| compound | case | functional | remark | result |
|---|---|---|---|---|
| amorphous ternary oxide containing gallium and zinc in a mole ratio of 5 to 1 | Ga atom (bonded to 5 O; 3.41 Å from the defect) at an O vacancy (charge 0; the missing O was bonded to 3 Ga; nearest metals Ga at 1.5 Å, Ga at 1.6 Å, Ga at 2.3 Å, Ga at 3.4 Å and Ga at 3.4 Å) | HSE06 on r²SCAN geometries | such values missed their lab check; a learned potential made the glass | ⁷¹Ga C_Q 4.6 MHz |
| a-InGaZnO (In:Ga:Zn = 1:4:1) | Ga atom (bonded to 4 O; 3.16 Å from the defect) at an O vacancy (charge +2; the missing O was bonded to 1 In, 1 Ga and 1 Zn; nearest metals Zn at 2.2 Å, In at 2.4 Å, Ga at 2.7 Å, Ga at 3.2 Å and Ga at 3.8 Å) | LAK on r²SCAN geometries | such values missed their lab check; a learned potential made the glass | ⁷¹Ga C_Q 16.1 MHz |
| amorphous In-Ga oxide (In:Ga = 1:5) | Ga atom (bonded to 4 O; 2.37 Å from the defect) at interstitial H (charge -1; as a hydroxyl; nearest metals Ga at 2.4 Å, In at 2.6 Å, Ga at 2.7 Å, Ga at 2.9 Å and Ga at 2.9 Å) | LAK on r²SCAN geometries | such values missed their lab check; a learned potential made the glass; metals trap two of the electrons, and in HSE06 such forms are almost never as stable as charge +1 | ⁷¹Ga C_Q 14.1 MHz |
| a-InGaZnO (In:Ga:Zn = 3:2:1) | Ga atom (bonded to 6 O; to 5 O without the defect; 3.58 Å from the defect) at an O vacancy with one H 6.8 Å away (charge +1; as H on metal; the missing O was bonded to 2 In, 1 Ga and 1 Zn; the metals nearest to the vacant site are Zn at 1.9 Å, In at 1.9 Å, Ga at 2.3 Å, In at 2.5 Å and In at 3.4 Å) | HSE06 on r²SCAN geometries | such values missed their lab check; a learned potential made the glass; includes a lasting rearrangement of the glass | ⁷¹Ga C_Q -11.1 MHz |
| amorphous Ga2O3 | Ga atom (bonded to 4 O; 3.59 Å from the defect) at interstitial H (charge -1; as H on metal; nearest metals Ga at 1.7 Å, Ga at 1.8 Å, Ga at 2.6 Å, Ga at 2.9 Å and Ga at 3.2 Å) | DFT-r2SCAN | such values missed their lab check; a learned potential made the glass; usually not the lowest form at this charge | ⁷¹Ga C_Q -19.8 MHz; quadrupole asymmetry parameter η 0.82 |
| amorphous Ga-Zn oxide (Ga:Zn = 1:1) | Ga atom (bonded to 4 O at 1.81 to 1.87 Å), defect-free, quenched sample 6 | LAK on r²SCAN geometries | such values missed their lab check; a learned potential made the glass | ⁷¹Ga C_Q 13.4 MHz |
| amorphous In-Ga oxide (In:Ga = 1:2) | Ga atom (bonded to 5 O; 3.22 Å from the defect) at interstitial H (charge -1; as H on metal; nearest metals Ga at 1.6 Å, Ga at 1.8 Å, Ga at 2.9 Å, Ga at 3.1 Å and In at 3.2 Å) | DFT-r2SCAN | such values missed their lab check; a learned potential made the glass; usually not the lowest form at this charge; includes a lasting rearrangement of the glass | ⁷¹Ga C_Q 9.0 MHz; quadrupole asymmetry parameter η 0.79 |
| amorphous ternary oxide containing indium and gallium in a mole ratio of 2 to 1 | Ga atom (neighbours O at 1.85, 1.90 and 1.98 Å; H at 1.57 Å; nearest metal Ga at 3.10 Å; 1.57 Å from the defect) at interstitial H (charge -1; as H on metal; nearest metals Ga at 1.6 Å, In at 2.5 Å, In at 2.8 Å, In at 3.0 Å and Ga at 3.2 Å) | DFT-r2SCAN | such values missed their lab check; a learned potential made the glass; usually not the lowest form at this charge; the sign means little, as η is near 1 | ⁷¹Ga C_Q -21.7 MHz; quadrupole asymmetry parameter η 0.99 |